Rb2NaCrI6 [P-3m1]
functional: DFT (r2SCAN)
maximum local spin moment: 3.214 Bohr magnetons

C10H4Cl2N4S4 [P2_1/c]
functional: TM
m_e*: 1.45 m₀

Al3Ru3WTi [Pmm2]
functional: WC
remark: doubtful: it includes the strain energy of another functional's geometry
heat of formation: -0.28 eV per atom

LuHBrI [P-3m1], P-3m1 site ordering, fraction of unlike pairs = 25%
functional: r2SCAN+D3(BJ)
relative energy vs. the P-3m1 ordering with 10% heteroatomic pairs: 0.140 meV per atom

FeNa2H4 [I4/mmm]
functional: PET-OMat-S (machine-learned potential)
bulk modulus B: 46 GPa

NbZrSe2Te2 [P-3m1]
functional: DFT (LDA)
density of states within about 0.2 eV of the Fermi energy: 0.677 states/eV per atom

GaIn2S [Cmcm], under biaxial strain of -3% in the (010) plane, other dimensions fixed
functional: hybrid DFT (HSE06)
calculated VBM–CBM gap: 0.00 eV

C2H6Te6 [P2_1/c]
functional: DFT (LDA)
density of states within about 0.4 eV of the Fermi energy: 0.226 states/eV per atom

Ba3La4O9 [R3]
functional: GW (G₀W₀@PBEsol)
calculated VBM–CBM gap: 4.30 eV

PtCrF6 [P-1], NM calculation
functional: hybrid DFT (HSE06)
remark: doubtful
calculated VBM–CBM gap: 1.81 eV

HfCoNiSi3 [R3m], +1.5% biaxial strain in the (0001) plane
functional: hybrid DFT (HSE06)
density of states within about 0.2 eV of the Fermi energy: 0.245 states/eV per atom

Al2In3AsSb4 [C2]
functional: MACE-MPA-0+D3(BJ) (machine-learned potential)
heat of formation: -0.10 eV per atom